| compound | space group | method | result |
|---|---|---|---|
| BaAlF6 | R-3m | DFT-r2SCAN | imaginary part of the dielectric constant at a wavelength of 633 nm 0.16 |
| Ba3CeMn2O9 | P-3m1 | r²SCAN+U | magnetic moment per atom 0.00 μB per atom |
| Mo5Ge3C | P6_3/mcm | DFT-r2SCAN | atomic volume 14.0 A^3/atom |
| Pd8InGa2 | C2/m | DFT-r2SCAN | mean Pd Bader volume 16.2 Å^3; mean In Bader volume 15.1 Å^3; mean Ga Bader volume 11.3 Å^3 |